Sn$_{4}$Co$_{2}$PdNi (space group Amm2) by PBEsol+DMFT => max. long-lived d moment (PM state) 0.314 μ_B, largest instantaneous d-electron local moment 1.397 μ_B, effective mass enhancement 1.416
Sn$_{2}$TiS$_{3}$Te$_{3}$ (space group P3m1), on the lattice of Sn2ZrS3Te3 by PBEsol+DMFT => max. long-lived d moment (PM state) 0.152 μ_B, largest instantaneous d-electron local moment 1.474 μ_B, effective mass enhancement 1.036
Ca2Ni3P (space group R-3m) by PBEsol+DMFT => max. long-lived d moment (PM state) 0.051 μ_B, largest instantaneous d-electron local moment 0.931 μ_B, effective mass enhancement 1.184
MnPt$_{4}$Cd$_{3}$ (space group Pmmm) by PBEsol+DMFT => max. long-lived d moment (PM state) 4.102 μ_B, largest instantaneous d-electron local moment 4.181 μ_B
Ni$_{5}$Cu$_{3}$ (space group Cmmm) by PBEsol+DMFT => max. long-lived d moment (PM state) 0.305 μ_B, largest instantaneous d-electron local moment 1.018 μ_B, effective mass enhancement 2.203
MgZrPdIn (space group F$\bar{4}$3m) by PBEsol+DMFT => max. long-lived d moment (PM state) 0.012 μ_B, largest instantaneous d-electron local moment 0.717 μ_B, effective mass enhancement 1.007
Gd$_{2}$NiZn$_{3}$ (space group Pmm2), -0.75% uniaxial strain along [010] by PBEsol+DMFT => max. long-lived d moment (PM state) 0.046 μ_B, largest instantaneous d-electron local moment 0.990 μ_B, effective mass enhancement 1.048
TiRu2MoN4 (space group P-3m1) by PBEsol+DMFT => max. long-lived d moment (PM state) 0.447 μ_B, largest instantaneous d-electron local moment 1.731 μ_B, effective mass enhancement 1.322
FeGe$_{2}$F$_{6}$ (space group P$\bar{1}$), -1% biaxial strain in the (001) plane by PBEsol+DMFT => max. long-lived d moment (PM state) 3.914 μ_B, largest instantaneous d-electron local moment 3.925 μ_B
Co4AgRu5 (space group P4/mmm) by PBEsol+DMFT => max. long-lived d moment (PM state) 0.467 μ_B, largest instantaneous d-electron local moment 1.588 μ_B, effective mass enhancement 1.576
Sr$_{2}$Rh$_{2}$Ru (space group Immm) by PBEsol+DMFT => max. long-lived d moment (PM state) 0.737 μ_B, largest instantaneous d-electron local moment 1.643 μ_B, effective mass enhancement 1.606
TiCo7 (space group Fm-3m) by PBEsol+DMFT => max. long-lived d moment (PM state) 0.501 μ_B, largest instantaneous d-electron local moment 1.617 μ_B, effective mass enhancement 1.786
Ni$_{4}$AgSe$_{8}$ (space group F$\bar{4}$3m) by PBEsol+DMFT => max. long-lived d moment (PM state) 0.109 μ_B, largest instantaneous d-electron local moment 1.093 μ_B, effective mass enhancement 1.140
NiWAs$_{2}$ (space group P6$_{3}$/mmc), on the lattice of NiWP2 by PBEsol+DMFT => max. long-lived d moment (PM state) 0.000 μ_B, largest instantaneous d-electron local moment 0.968 μ_B, effective mass enhancement 1.069
PdAu$_{4}$Ag$_{3}$ (space group I4/mmm), +2.4% biaxial strain in the (001) plane by PBEsol+DMFT => max. long-lived d moment (PM state) 0.018 μ_B, largest instantaneous d-electron local moment 0.594 μ_B, effective mass enhancement 1.006
PbCoS2 (space group P4/nmm) by PBEsol+DMFT => max. long-lived d moment (PM state) 1.075 μ_B, largest instantaneous d-electron local moment 1.654 μ_B, effective mass enhancement 3.396
SrRuAl$_{2}$ (space group Cmcm), on the lattice of SrNiAl2 by PBEsol+DMFT => max. long-lived d moment (PM state) 0.067 μ_B, largest instantaneous d-electron local moment 1.335 μ_B, effective mass enhancement 1.057
BaRh$_{3}$Zn$_{2}$ (space group P6/mmm) by PBEsol+DMFT => max. long-lived d moment (PM state) 0.147 μ_B, largest instantaneous d-electron local moment 1.093 μ_B, effective mass enhancement 1.287
Ru2RhNi2Ga5 (space group R-3m), +1% uniaxial strain along [0001], other dimensions held by PBEsol+DMFT => max. long-lived d moment (PM state) 0.105 μ_B, largest instantaneous d-electron local moment 1.436 μ_B, effective mass enhancement 1.199
Sc$_{2}$CoRh$_{3}$Sn$_{2}$ (space group Fmmm), +1.5% uniaxial strain along [100] by PBEsol+DMFT => max. long-lived d moment (PM state) 0.315 μ_B, largest instantaneous d-electron local moment 1.447 μ_B, effective mass enhancement 1.234
Ag2FeCuP2O8 (space group P-4), +3% uniaxial strain along [001] by PBEsol+DMFT => max. long-lived d moment (PM state) 3.826 μ_B, largest instantaneous d-electron local moment 3.850 μ_B
W$_{3}$VCrN$_{5}$ (space group R3m) by PBEsol+DMFT (remark: not the ground state) => max. long-lived d moment (PM state) 2.748 μ_B, largest instantaneous d-electron local moment 2.988 μ_B
Pt7Co (space group I4/mmm) by PBEsol+DMFT (remark: not the ground state) => max. long-lived d moment (PM state) 1.886 μ_B, largest instantaneous d-electron local moment 2.008 μ_B
TaRh (space group P4/mmm) by PBEsol+DMFT => max. long-lived d moment (PM state) 0.038 μ_B, largest instantaneous d-electron local moment 1.252 μ_B, effective mass enhancement 1.034